Computed values

SSi2Te3Y6 (C2/m, no. 12) / r2SCAN+rVV10 / mean imaginary dielectric constant ε₂ due to interband transitions at wavelengths of 800 to 2500 nm 4.8